Relaxed structures from a DFT study of SiBr adsorbed on Si-terminated ZrSi2(021) (axes c < a < b)

They can include metastable forms and reference structures, such as a clean host or a free molecule. Learned potentials proposed many of the starting structures, and made any amorphous part.

A slab (BrSi37Zr18), relaxed in rev-vdW-DF2 with the first 30 atoms held:
56
Lattice="9.9472 0 0 -3.7619 9.2084 0 0 0 25" pbc="T T F"
Si 2.498 0.55 6
Si 4.559 3.619 6
Si 6.621 6.689 6
Si 7.399 1.712 6.352
Si -0.487 4.781 6.352
Si 1.575 7.851 6.352
Zr 9.669 0.187 7.045
Zr 1.783 3.256 7.045
Zr 3.845 6.326 7.045
Zr 4.782 1.242 7.301
Zr 6.844 4.311 7.301
Zr -1.041 7.381 7.301
Si -0.833 2.787 7.994
Si 1.229 5.856 7.994
Si 3.291 8.926 7.994
Si 2.007 0.879 8.345
Si 4.068 3.949 8.345
Si 6.13 7.018 8.345
Si 5.917 2.707 9.291
Si -1.969 5.777 9.291
Si 0.093 8.846 9.291
Si 8.756 0.8 9.642
Si 0.871 3.869 9.642
Si 2.932 6.939 9.642
Zr 3.141 2.345 10.335
Zr 5.202 5.414 10.335
Zr -2.683 8.484 10.335
Zr 6.14 0.33 10.591
Zr 8.202 3.4 10.591
Zr 0.316 6.469 10.591
Si 0.509 1.891 11.265
Si 2.57 4.955 11.286
Si 4.627 8.023 11.265
Si 5.403 3.052 11.668
Si -2.465 6.105 11.654
Si -0.399 9.182 11.654
Si 7.238 1.82 12.608
Si -0.656 4.881 12.61
Si 1.419 7.969 12.61
Si -3.555 9.07 12.836
Si 2.258 2.971 13.035
Si 4.289 5.995 13.034
Zr -1.256 7.525 13.637
Zr 4.568 1.397 13.66
Zr 6.62 4.452 13.66
Zr -0.401 2.428 13.847
Zr 3.786 8.661 13.847
Zr 1.667 5.562 13.884
Si 1.885 0.923 14.445
Si 6.044 7.114 14.445
Si 3.887 4.071 14.563
Si 6.967 2.002 14.959
Si -0.846 5.006 14.953
Si 1.231 8.098 14.953
Si 9.874 0.049 15.549
Br 9.715 0.156 17.806

A slab (BrSi37Zr18), relaxed in rev-vdW-DF2 with the first 30 atoms held:
56
Lattice="9.9472 0 0 -3.7619 9.2084 0 0 0 25" pbc="T T F"
Si 2.498 0.55 6
Si 4.559 3.619 6
Si 6.621 6.689 6
Si 7.399 1.712 6.352
Si -0.487 4.781 6.352
Si 1.575 7.851 6.352
Zr 9.669 0.187 7.045
Zr 1.783 3.256 7.045
Zr 3.845 6.326 7.045
Zr 4.782 1.242 7.301
Zr 6.844 4.311 7.301
Zr -1.041 7.381 7.301
Si -0.833 2.787 7.994
Si 1.229 5.856 7.994
Si 3.291 8.926 7.994
Si 2.007 0.879 8.345
Si 4.068 3.949 8.345
Si 6.13 7.018 8.345
Si 5.917 2.707 9.291
Si -1.969 5.777 9.291
Si 0.093 8.846 9.291
Si 8.756 0.8 9.642
Si 0.871 3.869 9.642
Si 2.932 6.939 9.642
Zr 3.141 2.345 10.335
Zr 5.202 5.414 10.335
Zr -2.683 8.484 10.335
Zr 6.14 0.33 10.591
Zr 8.202 3.4 10.591
Zr 0.316 6.469 10.591
Si 0.52 1.878 11.297
Si 2.573 4.951 11.273
Si 4.637 8.023 11.273
Si 5.397 3.064 11.655
Si -2.495 6.122 11.655
Si -0.426 9.195 11.665
Si 7.22 1.837 12.583
Si -0.67 4.899 12.584
Si 1.381 7.981 12.641
Si 2.273 2.966 12.973
Si 4.306 6.016 12.978
Si -3.587 9.053 12.974
Zr 4.561 1.43 13.642
Zr 6.602 4.474 13.646
Zr -1.298 7.515 13.643
Zr -0.421 2.511 13.855
Zr 1.66 5.546 13.861
Zr 3.74 8.643 13.86
Si 1.764 1.043 14.456
Si 3.887 4.107 14.511
Si 5.915 7.126 14.511
Si 7.028 1.961 14.925
Si -0.857 5.031 14.925
Si 1.248 8.072 15.017
Si 3.225 0.063 15.849
Br 3.115 0.144 18.09

A slab (BrSi37Zr18), relaxed in rev-vdW-DF2 with the first 30 atoms held:
56
Lattice="9.9472 0 0 -3.7619 9.2084 0 0 0 25" pbc="T T F"
Si 2.498 0.55 6
Si 4.559 3.619 6
Si 6.621 6.689 6
Si 7.399 1.712 6.352
Si -0.487 4.781 6.352
Si 1.575 7.851 6.352
Zr 9.669 0.187 7.045
Zr 1.783 3.256 7.045
Zr 3.845 6.326 7.045
Zr 4.782 1.242 7.301
Zr 6.844 4.311 7.301
Zr -1.041 7.381 7.301
Si -0.833 2.787 7.994
Si 1.229 5.856 7.994
Si 3.291 8.926 7.994
Si 2.007 0.879 8.345
Si 4.068 3.949 8.345
Si 6.13 7.018 8.345
Si 5.917 2.707 9.291
Si -1.969 5.777 9.291
Si 0.093 8.846 9.291
Si 8.756 0.8 9.642
Si 0.871 3.869 9.642
Si 2.932 6.939 9.642
Zr 3.141 2.345 10.335
Zr 5.202 5.414 10.335
Zr -2.683 8.484 10.335
Zr 6.14 0.33 10.591
Zr 8.202 3.4 10.591
Zr 0.316 6.469 10.591
Si 0.516 1.889 11.281
Si 2.585 4.945 11.299
Si 4.636 8.04 11.263
Si -2.481 6.137 11.645
Si 3.346 0.001 11.67
Si 5.37 3.052 11.689
Si 7.186 1.84 12.631
Si -0.658 4.903 12.578
Si 1.398 7.969 12.583
Si -3.631 9.065 12.926
Si 2.248 2.895 13.039
Si 4.348 6.044 12.982
Zr 6.643 4.503 13.597
Zr -1.291 7.542 13.626
Zr 4.534 1.381 13.748
Zr -0.409 2.498 13.849
Zr 1.646 5.566 13.852
Zr 3.707 8.63 13.878
Si 1.696 0.898 14.524
Si 3.885 4.173 14.46
Si 5.955 7.187 14.519
Si -0.868 5.039 14.914
Si 1.186 8.059 14.92
Si 7.08 1.97 15.028
Si 5.427 3.373 16.091
Br 3.779 1.618 16.593
